OFR2 run on Hf3Ni6Zn2Ga (Immm) (remark: doubtful: it includes the strain energy of another functional's geometry) finished: formation energy from the elements = -0.48 eV atom⁻¹
HSE06+BSE run on Al2O3 (R3m) finished: refractive index n at 589 nm with electron-hole interaction = 1.796 [lab value: Al2O3 (phase not stated): refractive index 1.765]
vdW-DF3-opt2 run on hexagonal MoSnS₂Se₂ (P6̄m2) finished: V/N = 21.3 Å^3/atom
rVV10 run on tetragonal SnGeO₂ (P4mm), -4.5% biaxial (001) strain at constant perpendicular cell length finished: mean NN distance = 2.110 angstrom, shortest bond length from Sn to its first coordination sphere = 2.213 angstrom, d_max from Sn to its first coordination shell = 2.213 angstrom
r²SCAN run on trigonal PbCs₂F₆ (P3̄m1), at p = 6 GPa (remark: without LO-TO splitting) finished: top zone-centre optical mode = 531 cm⁻¹
RS-DDH run on monoclinic Al₃InP₂Sb₂ (Cm), +2% biaxial strain parallel to (001) finished: calculated direct band gap = 1.596 eV
LDA run on C11b Cr2Al (I4/mmm) finished: electronic density of states near the Fermi level (within about 0.2 eV) = 0.831 states/eV per atom, Fermi velocity averaged over the Fermi surface = 2.797 10⁵ m/s
HSE06 run on rhombohedral Ga₂PSb (R3m) finished: calculated direct band gap = 0.286 eV